Task: estimate the r2SCAN result for tetragonal CrPd2Au intermetallic [P4/mmm, #123].
Answer: lattice constant a 4.005 Å and lattice parameter c 3.850 Å

Q: What does HSE06 give for an Ag(Cu) center in tetragonal CuAl7 intermetallic [P4/mmm, #123] (1 in 8)?
A: The N(E) within ~0.4 eV of EF is 0.311 states/eV per atom.